BiSb3Se6 (Pmc2_1) by G0W0 from r2SCAN (with r2SCAN's spin-orbit coupling added) → calculated least direct gap by G0W0 with spin-orbit coupling 1.24 eV, calculated excess of the least direct gap over the band gap by G0W0 with spin-orbit coupling 0.00 eV